Computed values

With DFT-LDA, we obtain for Ti3Mn (space group Immm, #71) (at 6 gigapascals) a density of states within about 0.2 eV of the Fermi level of 0.992 states/eV per atom and a mean Fermi velocity of 2.897 10⁵ m/s. With DFT (PBEsol), we obtain for BaSr3Sn2Te6 (space group Cm) a density of 5.457 g/cm³, a mean distance to the nearest neighbour of 3.232 Å, a lattice constant a of 24.22 Å, a lattice constant b of 4.641 Å, a lattice constant c of 8.052 Å and a β of the conventional cell of 109.4 °. Calculations on CsKSb2O4 (space group C2, #5) with r2SCAN meta-GGA yield a formation energy of -1.62 eV per atom. Calculations on magnesium gallium selenide (space group P-42m, #111) with r2SCAN meta-GGA (remark: without LO-TO splitting) yield a highest zone-center phonon frequency of 300 cm⁻¹. Calculations on SrZn2PbTeSe3 (space group Pm, #6) with r2SCAN+rVV10 yield a mean electron effective mass of 0.28 electron masses. Calculations on antimony sulfide (space group P21/c, #14) (biaxially strained by +0.8% in the (010) plane) with r2SCAN+D3(BJ) yield a lattice constant a of 4.286 Å, a lattice constant b of 9.776 Å, a lattice constant c of 13.26 Å, a density of 4.278 g/cm³, a mean distance to the nearest neighbour of 2.466 Å and a shortest distance from Sb to its first shell of neighbours of 2.436 Å. In experiments on unstrained Sb2S3 (orthorhombic, Pnma), the density is 4.64 g/cm³. With MS2, we obtain for Hf2MoAu (space group Fm-3m, #225) a density of states within about 0.2 eV of the Fermi level of 0.770 states/eV per atom and a mean Fermi velocity of 4.024 10⁵ m/s. With r2SCAN0+SOC, we obtain for Ca2MgNP (space group P4/mmm) a calculated band gap of 1.24 eV. Calculations on La2PtSi2Ge (space group Pmm2, #25) with HSE06 hybrid DFT yield a volume of 22.2 Å³ per atom. With r2SCAN meta-GGA, we obtain for SrAl2 (space group Imma, #74) a resistivity at 300 K of 26.3 μΩ cm. With r2SCAN meta-GGA, we obtain for TiMoN2 (space group Pmmn) a resistivity at 300 K of 26.5 μΩ cm. Calculations on BaY2S2Se2 (space group Cccm) with HSE06 hybrid DFT yield a calculated band gap of 3.06 eV. Calculations on Cs2KIrO6 (space group Fm-3m, #225) with BLYP (remark: doubtful: it includes the strain energy of another functional's geometry) yield a formation energy of -1.11 eV per atom. Calculations on ordered ZnS0.25Se0.75 (space group R3m, #160) with HSE06 hybrid DFT yield a calculated band gap of 2.49 eV. With DFT (PBEsol), we obtain for CdZn3S3Te (space group P3m1, #156) (remark: without LO-TO splitting) a highest zone-center phonon frequency of 331 cm⁻¹. Calculations on VWRhNi (space group Pmmm, #47) with MACE-MPA-0 (machine-learned potential) (remark: without LO-TO splitting) yield a highest zone-center phonon frequency of 231 cm⁻¹.